Calculated properties

compound; space group; case; method; remark; result
Cd5ZnSe6; P3m1; neutral Zn-on-Se antisite (site 5 of 6), 36-atom cell; DFT (PBEsol); doubtful: the moment doesn't fit the electron count, so bands are partly filled on this k-mesh; "total spin magnetic moment of the cell 1 Bohr magnetons; largest atomic spin magnetic moment 0.099 Bohr magnetons"
uranium oxysulfide (UOS); P4/nmm; -; DFT (PBEsol); -; formation energy from the elements -2.39 eV atom⁻¹
Ga5Al3Se7S; P3m1; phosphorus replacing selenium (P_{Se}) (site 3 of 7), 14.3% P; r²SCAN+rVV10; doubtful; "total spin magnetic moment of the cell 0.225 Bohr magnetons; largest atomic spin magnetic moment 0.070 Bohr magnetons"
lithium hexachloroiridate(IV) (Li2IrCl6); R-3; -; PBEsol+SOC; -; "DOS within ~0.2 eV of EF 0.495 states/eV per atom; largest atomic spin magnetic moment 0.153 Bohr magnetons; highest atom-resolved orbital moment mL in absolute value 0.246 Bohr magnetons"
IrGa2; P-62m; neutral gallium vacancy defect (Vac_{Ga}) (12-fold site), 27-atom cell; r2SCAN meta-GGA; -; DOS within ~0.4 eV of EF 0.307 states/eV per atom
PtAuCuIn; I-4m2; -; PET-OMat-S (machine-learned potential); -; volume 16.5 A^3/atom
BiTeS2O; P4/nmm; -; MACE-MPA-0 (machine-learned potential); -; formation energy from the elements -0.51 eV atom⁻¹
CoPt3; Pm-3m; copper replacing cobalt (Cu_{Co}), 1 in 8; rev-vdW-DF2; -; "DOS within ~0.4 eV of EF 1.260 states/eV per atom; spin polarization near EF -40.29 %; total spin magnetic moment of the cell 18.53 Bohr magnetons; largest atomic spin magnetic moment 1.897 Bohr magnetons"
IrRh6Co7; P3m1; ruthenium replacing cobalt (Ru_{Co}) (site 4 of 7), 14.3% Ru; mBEEF; -; "DOS within ~0.4 eV of EF 1.087 states/eV per atom; spin polarization near EF -7.85 %; total spin magnetic moment of the cell 13.24 Bohr magnetons; largest atomic spin magnetic moment 2.138 Bohr magnetons"
Zr2Te; C2/m; (100)-oriented surface, 22.8 Å film; DFT (PBEsol); -; γ_surf 0.90 J/m²
Fe2Al3; I4/mmm; (001)-oriented surface, 14.2 Å film; DFT-LDA; -; magnetic moment per atom 0.00 μ_B/atom
TaWS3Se; Cm; 2D sheet, 3 layers; HSEsol; doubtful; WF 6.14 eV